amorphous-phase InGaZnO4, In atom (neighbours O at 2.07, 2.11, 2.19, 2.27, 2.28 and 2.33 Å; nearest metal Zn at 2.99 Å; 6.43 Å from the defect) at an O vacancy holding one H (charge 0; as H on metal; the missing O was bonded to 1 In, 2 Ga and 1 Zn; nearest metals Ga at 1.8 Å, Zn at 2.1 Å, In at 2.3 Å, Ga at 2.4 Å and In at 3.3 Å); LAK on r²SCAN geometries (remark: not checked against measurements; a learned potential made the glass; it may ionize in a larger cell; the isotropic part lacks core polarization; this form is never the stable one in HSE06); ¹¹⁵In Fermi contact hyperfine coupling 60.0 MHz; ¹¹⁵In hyperfine interaction along the principal axis of weakest coupling 58.8 MHz; A_mid(¹¹⁵In) (hyperfine principal value of intermediate magnitude) 59.1 MHz; principal ¹¹⁵In hyperfine coupling constant of greatest magnitude 62.1 MHz